Calculated properties

r2SCAN gives lanthanum disilicide [P4$_3$32, no. 212] (remark: doubtful: the cell is unstable against strain in DFT) an elastic constant C11 of -57.42 GPa, an elastic constant C12 of 152.0 GPa and an elastic constant C44 of 21.08 GPa.

r2SCAN predicts that nickel oxide [F-43m, no. 216] (remark: doubtful) has an elastic constant C11 of 166.8 GPa, an elastic constant C12 of 177.0 GPa and an elastic constant C44 of -26.66 GPa.

SevenNet-0 (machine-learned potential) gives NiSi$_2$VZr [I-4m2, no. 119] an elastic constant C11 of 171.5 GPa, an elastic constant C12 of 173.9 GPa, an elastic constant C13 of 145.8 GPa, an elastic constant C33 of 251.8 GPa and an elastic constant C44 of 55.52 GPa.

r2SCAN gives Ru [Im-3m] (remark: doubtful: the cell is unstable against strain in DFT) an elastic constant C11 of 64.65 GPa, an elastic constant C12 of 428.9 GPa and an elastic constant C44 of 186.5 GPa.

SevenNet-l3i5 (machine-learned potential) gives EuSiN2 [P3m1] an elastic constant C11 of 143.6 GPa, an elastic constant C12 of 66.69 GPa, an elastic constant C13 of 33.77 GPa, an elastic constant C33 of 159.6 GPa and an elastic constant C44 of -18.78 GPa.

PET-MAD-S 1.6 (machine-learned potential) predicts that titanium nitride fluoride [F-43m, no. 216] (remark: doubtful: the cell is unstable against strain in DFT) has an elastic constant C11 of 494.8 GPa, an elastic constant C12 of 102.2 GPa and an elastic constant C44 of -981.7 GPa.

MACE-MPA-0 (machine-learned potential) predicts that ordered Pt$_2$Ge$_{0.5}$Si$_{0.5}$ [P-6m2, no. 187] has an elastic constant C11 of 190.0 GPa, an elastic constant C12 of 316.6 GPa, an elastic constant C13 of 169.8 GPa, an elastic constant C33 of 149.1 GPa and an elastic constant C44 of 29.24 GPa.

PET-MAD-S 1.6 (machine-learned potential) gives KAgF2 [P-3m1] an elastic constant C11 of 55.91 GPa, an elastic constant C12 of 41.89 GPa, an elastic constant C13 of 41.95 GPa, an elastic constant C33 of 106.0 GPa and an elastic constant C44 of -5.86 GPa.

PET-OMAD-S (machine-learned potential) predicts that As$_2$CsCuGa [P-4m2, no. 115] has an elastic constant C11 of 61.46 GPa, an elastic constant C12 of 17.48 GPa, an elastic constant C13 of 19.92 GPa, an elastic constant C33 of 78.31 GPa and an elastic constant C44 of -29.20 GPa.

PET-OMat-S (machine-learned potential) gives CrNiTe$_2$ [R3m, no. 160] an elastic constant C11 of 52.15 GPa, an elastic constant C12 of 53.57 GPa, an elastic constant C13 of 47.29 GPa, an elastic constant C33 of 67.82 GPa and an elastic constant C44 of -21.32 GPa.

PET-OMAD-S+D3(BJ) (machine-learned potential) gives As$_2$PbSn [R3m, no. 160] an elastic constant C11 of 51.78 GPa, an elastic constant C12 of 12.82 GPa, an elastic constant C13 of 2.53 GPa, an elastic constant C33 of 41.00 GPa and an elastic constant C44 of -14.84 GPa.

PBE predicts that MoMg [Pm-3m] (remark: doubtful: the cell is unstable against strain in DFT) has an elastic constant C11 of -26.41 GPa, an elastic constant C12 of 181.8 GPa and an elastic constant C44 of 77.58 GPa.

PET-OMat-S (machine-learned potential) gives BInN$_2$ [P3m1, no. 156] (remark: doubtful: the cell is unstable against strain in DFT) an elastic constant C11 of -88.39 GPa, an elastic constant C12 of 413.5 GPa, an elastic constant C13 of 101.7 GPa, an elastic constant C33 of 492.9 GPa and an elastic constant C44 of 42.71 GPa.

PET-OMat-S (machine-learned potential) gives Na4Cd2CS2 [P4/mmm] (on the lattice of Na4Mg2CS2) an elastic constant C11 of 66.62 GPa, an elastic constant C12 of 42.37 GPa, an elastic constant C13 of 9.85 GPa, an elastic constant C33 of 41.94 GPa and an elastic constant C44 of 11.03 GPa.

MACE-MPA-0 (machine-learned potential) gives lanthanum aluminate [P3m1, no. 156] (remark: doubtful: the cell is unstable against strain in DFT) an elastic constant C11 of 146.2 GPa, an elastic constant C12 of 106.7 GPa, an elastic constant C13 of 28.78 GPa, an elastic constant C33 of 24.33 GPa and an elastic constant C44 of 31.82 GPa.

PET-OMAD-S (machine-learned potential) predicts that CaMgW2S8 [I-4] has an elastic constant C11 of 71.85 GPa, an elastic constant C12 of 47.51 GPa, an elastic constant C13 of 34.53 GPa, an elastic constant C33 of 40.55 GPa and an elastic constant C44 of 10.12 GPa.

PBE+D3(BJ) predicts that MoS$_4$Sn [P-6m2, no. 187] (remark: doubtful: the cell is unstable against strain in DFT) has an elastic constant C11 of 183.0 GPa, an elastic constant C12 of 57.16 GPa, an elastic constant C13 of 9.43 GPa, an elastic constant C33 of 49.26 GPa and an elastic constant C44 of -5.75 GPa.

MACE-MPA-0 (machine-learned potential) predicts that indium suboxide [Pn-3m, no. 224] has an elastic constant C11 of 40.23 GPa, an elastic constant C12 of 35.55 GPa and an elastic constant C44 of -5.21 GPa.

PBE gives PbSeTeZn [R3m, no. 160] (remark: doubtful: the cell is unstable against strain in DFT) an elastic constant C11 of 43.81 GPa, an elastic constant C12 of 25.31 GPa, an elastic constant C13 of 24.42 GPa, an elastic constant C33 of 46.89 GPa and an elastic constant C44 of -8.11 GPa.

MACE-MPA-0 (machine-learned potential) gives Ag$_4$Cd$_2$PdZn [R-3m, no. 166] an elastic constant C11 of 124.8 GPa, an elastic constant C12 of 75.67 GPa, an elastic constant C13 of 50.40 GPa, an elastic constant C33 of 149.0 GPa and an elastic constant C44 of 15.27 GPa.

PBE gives CuInO$_4$Sc$_2$ [P-6m2, no. 187] (on the lattice of InCuGa2O4) an elastic constant C11 of 294.2 GPa, an elastic constant C12 of 118.5 GPa, an elastic constant C13 of 122.4 GPa, an elastic constant C33 of 475.0 GPa and an elastic constant C44 of 14.35 GPa.

SevenNet-l3i5 (machine-learned potential) predicts that NiSn [Pm-3m, no. 221] has an elastic constant C11 of 93.39 GPa, an elastic constant C12 of 83.71 GPa and an elastic constant C44 of -5.11 GPa.

PBEsol gives lithium iron(III) oxide [R-3m, no. 166] (remark: doubtful: the cell is unstable against strain in DFT) an elastic constant C11 of 175.7 GPa, an elastic constant C12 of 231.3 GPa, an elastic constant C13 of 90.44 GPa, an elastic constant C33 of 229.6 GPa and an elastic constant C44 of 63.72 GPa.

SevenNet-l3i5 (machine-learned potential) gives Nb [Fm-3m] (remark: doubtful: the cell is unstable against strain in DFT) an elastic constant C11 of 129.9 GPa, an elastic constant C12 of 154.8 GPa and an elastic constant C44 of -16.05 GPa.

SevenNet-0 (machine-learned potential) gives LiAuGa2 [Fm-3m] an elastic constant C11 of 54.24 GPa, an elastic constant C12 of 59.87 GPa and an elastic constant C44 of 10.71 GPa.

MACE-MPA-0 (machine-learned potential) gives Mn2VNbO6 [R3] (remark: not the ground state) an elastic constant C11 of 207.8 GPa, an elastic constant C12 of 179.3 GPa, an elastic constant C13 of 97.18 GPa, an elastic constant C33 of 162.3 GPa and an elastic constant C44 of -152.8 GPa.

MACE-MPA-0 (machine-learned potential) gives IrNi$_2$Pt$_2$Si$_4$ [P3m1, no. 156] an elastic constant C11 of 171.0 GPa, an elastic constant C12 of 145.6 GPa, an elastic constant C13 of 102.1 GPa, an elastic constant C33 of 204.0 GPa and an elastic constant C44 of -50.02 GPa.

MACE-MPA-0 (machine-learned potential) predicts that CoRuSi$_4$ [R-3m, no. 166] has an elastic constant C11 of 197.9 GPa, an elastic constant C12 of 142.5 GPa, an elastic constant C13 of 149.3 GPa, an elastic constant C33 of 218.6 GPa and an elastic constant C44 of 30.08 GPa.

LDA predicts that ordered CsIn$_{0.5}$Al$_{0.5}$Cl$_3$ [Fm-3m, no. 225] (on the lattice of Cs2InAlBr6) has an elastic constant C11 of 22.82 GPa, an elastic constant C12 of 4.56 GPa and an elastic constant C44 of 0.28 GPa.

MACE-MPA-0 (machine-learned potential) predicts that CeTi2Ge2Sb [P4mm] has an elastic constant C11 of 90.76 GPa, an elastic constant C12 of 62.00 GPa, an elastic constant C13 of 35.74 GPa, an elastic constant C33 of 87.92 GPa and an elastic constant C44 of -25.77 GPa.

PET-MAD-S 1.6 (machine-learned potential) predicts that GeHgSc [F-43m, no. 216] (remark: doubtful: the cell is unstable against strain in DFT) has an elastic constant C11 of 66.69 GPa, an elastic constant C12 of 91.96 GPa and an elastic constant C44 of 16.27 GPa.

MACE-MPA-0 (machine-learned potential) gives Ag$_3$Co$_3$Sn$_2$ [R3m, no. 160] an elastic constant C11 of 129.5 GPa, an elastic constant C12 of 113.2 GPa, an elastic constant C13 of 65.99 GPa, an elastic constant C33 of 69.51 GPa and an elastic constant C44 of 0.59 GPa.